{"compound": "ferroelectric o-phase (Pca21) HfO2 (001) layer between two grounded V-terminated VN (111) contacts", "system": "8 cation planes thick, rock-salt VN strained to fit the film, abrupt single-domain model, polarization counted from cubic fluorite, at the interface that the polarization points toward", "method": "r²SCAN+rVV10", "remark": "not checked against measurements", "areal density of O(film)–V(electrode) contacts [per nm²]": 10.2, "min. contact length (film O to electrode V) [Å]": 1.95, "average O(film)–V(electrode) bond length [Å]": 2.09, "areal density of Hf(film)–V(electrode) contacts [per nm²]": 25.5, "min. contact length (film Hf to electrode V) [Å]": 2.72, "average Hf(film)–V(electrode) bond length [Å]": 3.14}